Simulation summary

According to LAK on r²SCAN geometries, an O atom (bonded to 1 Ga and 2 Zn at 1.82 to 1.91 Å) in reduced-density amorphous InGaZnO4 (ρ = 4.75 g cm⁻³) (sample 8, generated by quenching, no defect introduced) (remark: such values missed their lab check; a learned potential made the glass) has a nuclear quadrupole coupling constant C_Q of ¹⁷O of 4.30 MHz.